Formula; Space group; System; Theory; Remark; Result
Ru (elemental ruthenium); #225; B interstitial at the (111) intrinsic stacking fault; r2SCAN (VASP); not checked against measurements; "defect–fault interaction energy at the energetically preferred fault site, negative if attractive 0.931 eV; segregation energy at the lowest-energy site near the fault (negative = bound) 0.082 eV"
SiC (carborundum); #216; substitutional Si on the C site at the (111) intrinsic stacking fault, q = 0; HSE06 on r2SCAN geometries (VASP); not checked against measurements; "E_seg at the site nearest the fault plane, negative for binding -0.007 eV; segregation energy at the lowest-energy site near the fault (negative = bound) -0.018 eV"